According to rev-vdW-DF2, EtOH adsorbed on bare C54-TiSi2(001) (associative (non-dissociative) adsorption at 0.64 nm⁻²) (remark: not checked against measurements; the thin slab distorts; the surface is metastable, as it has a lower form) has a ΔE_ads (negative means binding) of -1.15 eV.